Sn replacing In near the interface of an amorphous HfO₂ layer on amorphous In₃GaZn₂O₈ (at a depth of 4.0 Å in amorphous In₃GaZn₂O₈ from interface 2, 5-fold coordinated by O) was studied in TASK (remark: one site in one model; shallow levels aren't counted), where its Fermi-level-independent charge state in the band gap of amorphous In₃GaZn₂O₈ equals 1 e.